Calculated properties

AgCu₃ [C2/m, No. 12] | r²SCAN | plasma frequency: 8.18 eV | rms band velocity at the Fermi level: 11.0 ×10⁵ m/s | resistivity–mean free path product (ρλ): 8.33 ×10⁻¹⁶ Ω m² | plasma frequency along the direction where it is lowest: 8.03 eV | maximum plasma frequency: 8.43 eV | resistivity–mean free path product along the best axis: 8.01 ×10⁻¹⁶ Ω m²
MnPbNaBr₅ [C2/c, No. 15] | r2SCAN+U+rVV10 | Mn–Br nearest-neighbor distance: 2.50 Å | Na–Br nearest-neighbor distance: 2.92 Å | Pb–Br nearest-neighbor distance: 2.95 Å